DFT results

Task: estimate the LDA (VWN) result for NbNi7 (Fm-3m).
Answer: total magnetic moment per atom 0.00 μB/atom

Q: What does AK13 give for KBaP (F$\bar{4}$3m)?
A: The electron effective mass is 1.41 mₑ.